Simulation summary

Crystal & Space group & System & Method & Remark & Result & observed \\
\hline
WC-type MoP & - & - & PBE & - & lattice parameter a 3.242 Å; lattice constant c 3.193 Å; mass per unit volume 7.250 g/cm^3; average nearest-neighbour interatomic distance 2.460 Å & a = 3.23, c = 3.207 Å (WC type, hexagonal), density 7.34 g/cm³ (hexagonal, 298 K) \\
SiCO4 & C2 & - & mBJ & - & calculated band gap 6.93 eV & - \\
tungsten sulfide WS$_2$ & P6$_3$/mmc & under uniaxial strain of +2% in the [11-20] direction & RPBE & doubtful: it includes the strain energy of another functional's geometry & energy relative to the unstrained structure -4.412 meV atom⁻¹ & - \\
ZrNBr & - & 2D sheet, strained +1% along both in-plane axes & LDA & - & energy relative to the unstrained structure 2.428 meV atom⁻¹; average in-plane stress σ$_{2D}$ (+ tensile, − compressive) 1.692 N/m & - \\
zinc-blende InBi & - & - & PBE & doubtful: it includes the strain energy of another functional's geometry & ΔE relative to P4/nmm 11.29 meV atom⁻¹ & - \\
NaAlH4 & I41/a & -3% biaxial strain in the (001) plane & PBE & - & lattice parameter a 4.848 Å; lattice constant c 11.34 Å; mass per unit volume 1.346 g/cm^3; average nearest-neighbour interatomic distance 1.748 Å; shortest center-to-vertex distance in the Al coordination polyhedron 1.635 Å; distance from Al to its farthest first-shell neighbor 1.635 Å & unstrained NaAlH4 (I41/a): density 1.27 g/cm³; unstrained NaAlH4 (scheelite type, I41/a): a = 5.024, c = 11.353 Å \\
Au$_4$Ga$_4$S$_3$Se$_5$ & P3m1 & - & PBE+D3(BJ) & - & DOS within ~0.4 eV of E$_F$ 0.486 states/eV per atom & - \\
barium strontium aluminum germanide BaSrAl$_7$Ge & P4mm & +2% biaxial strain parallel to (001) & PBE & - & volume 23.6 A^3/atom & - \\
ordered Sc$_{0.8}$In$_{0.2}$N & R-3m & under uniaxial strain of -0.75% in the [11-20] direction & r2SCAN & - & harmonic mean of the directional hole effective masses 0.414 m_0; energy relative to the unstrained structure 0.937 meV atom⁻¹; longitudinal stress in uniaxial tension (+) or compression (−) -3.011 GPa & - \\
PbO & - & sheet & LDA & - & lattice parameter a 3.428 Å; b 3.429 Å; average nearest-neighbour interatomic distance 2.214 Å; thickness between the outermost atoms 2.788 Å & - \\
hafnium zirconium oxide Hf$_2$ZrO$_6$ & P-3m1 & under 10 GPa pressure & HSE06@PBE & - & calculated E$_g$ (direct) 5.747 eV & - \\
Ti-Nb-Ru compound TiNbRu$_2$ & P4/mmm & - & PBEsol & - & K$_0$ 246 GPa & - \\
hafnium niobium nitride Hf$_2$NbN$_3$ & P-3m1 & under uniaxial strain of +1.5% in the [0001] direction & PBEsol & - & ⟨ε$_⊥$⟩ -0.472 % & - \\
beta-NaFeO2-type LiInS$_2$ & - & +1.5% shear deformation between [100] and [010] & HSE06@PBE & - & calculated E$_g$ (direct) 3.105 eV & unstrained LiInS2 (Pna21): band gap 3.6 eV \\
Ga$_3$PAsSb & Cm & - & PBEsol & - & calculated band gap 0.34 eV & - \\
Ni6SiS2 & I4mm & - & PET-OMat-S (machine-learned potential) & - & K$_0$ 149 GPa & - \\
zinc-blende CdTe & - & under uniaxial strain of -1.6% in the [001] direction & r2SCAN & - & lowest zone-centre optic mode frequency (negative when imaginary) 135.7 cm⁻¹ & - \\
SnSiO4 & Cmmm & -0.5% biaxial strain in the (001) plane & PBEsol & - & distance from Si to its farthest first-shell neighbor 1.868 Å; lattice strain Δd/d$_0$ of the (001) planes 0.338 % & - \\
RbTlSnF6 & P3m1 & - & PBE & without LO-TO splitting & top zone-centre optical mode 520 cm⁻¹ & - \\
iridium cobalt nickel silicide IrCoNi$_2$Si$_4$ & Pm & - & GFN1-xTB (tight binding) & doubtful: it relaxed to a cell whose proportions differ from the given one's by over 8% & volume 13.8 A^3/atom & - \\
SiSe2 & P-3m1 & - & GW (G0W0@PBE) & - & calculated E$_g$ (direct) 1.822 eV & - \\
Hf$_2$Zr$_2$S$_3$Se$_5$ & P3m1 & +2% biaxial strain parallel to (0001) & PBE+D3(BJ) & - & harmonic mean of the directional hole effective masses 0.270 m_0; energy relative to the unstrained structure 8.036 meV atom⁻¹; mean biaxial stress (tension positive) 2.732 GPa & - \\
HgCdSTe & P3m1 & - & PBE+D3(BJ) & doubtful: it includes the strain energy of another functional's geometry & enthalpy of formation -0.30 eV per atom & - \\
zirconium titanium vanadium silicide ZrTi$_2$VSi$_4$ & Pmmm & under 12 GPa pressure & r2SCAN & - & DOS within ~0.2 eV of E$_F$ 0.517 states/eV per atom & - \\